Calculated properties

compound  space group  system  method  remark  result  experimental value
tetragonal TiRb2BrCl5  No. 107  -  PBEsol  doubtful  effective mass of electrons 2.12 m_e  -
cubic IrNaK2H6  No. 225  -0.8% isotropic strain within the (110) plane  PET-MAD-S 1.6 (machine-learned potential)  -  V/N 12.9 Å³/atom  -
triclinic PbZrCaO5  No. 2  -1.2% uniaxial deformation along [100]  DD-RSH-CAM+SOC  -  calculated direct gap E_g,dir 4.249 eV  -
Hf2SnSSe5  P3m1  +0.8% uniaxial strain along [11-20]  rVV10  -  wavenumber of the lowest-lying optical phonon at the Brillouin zone centre (negative if imaginary) 17.13 cm^-1  -
hexagonal YCsTe2  No. 194  -  PET-MAD-S 1.6 (machine-learned potential)  without LO-TO splitting  ω_max(Γ) 187 cm^-1  -
monoclinic La2C2N4ClF  No. 6  -  PBEsol  doubtful: the cell and its end members may not have kept one structure  excess enthalpy over a mechanical mixture of P21/m LaCN2F and P21/m LaCN2Cl 38.42 meV atom⁻¹  -
cubic Y3MgN  No. 221  -  HSE06  -  V/N 23.2 Å³/atom  -
B20 RuSi  -  -3% uniaxial deformation along [001]  HSE06  without LO-TO splitting  ω_max(Γ) 468 cm^-1  -
tetragonal PtCuMo  No. 107  -  PBEsol+DMFT  -  largest persistent d-electron local moment in the paramagnet 0.084 μ_B; maximum instantaneous local moment of a d shell 1.780 μ_B; mass enhancement m*/m 1.079  -
tetragonal NiPt4Co  No. 123  -  LDA  -  total magnetic moment per atom 0.61 μ_B/atom  -
rhombohedral ordered Si0.5Ge0.5  No. 146  at p = 5 GPa  MACE-MPA-0 (machine-learned potential)  -  V/N 18.7 Å³/atom  -
orthorhombic Mg2CaSe3  No. 71  -  PBEsol  -  formation energy -1.50 eV atom⁻¹  -
orthorhombic ordered CsZnAs0.25P0.75  No. 44  -  PBEsol  -  formation energy -0.41 eV atom⁻¹  -
orthorhombic ordered In0.4Al0.6P  No. 44  -  HSE06  -  calculated energy gap 2.25 eV  -
ReO3-type WO3  -  shear strain of +4.5% between the [001] and [110] directions  r2SCAN  -  calculated energy gap 0.91 eV  WO3 (P21/c): band gap 2.7 eV (n-type)
KNaNb2O6  Pm  -0.75% biaxial strain in the (001) plane  HSE06  -  calculated energy gap 3.47 eV  -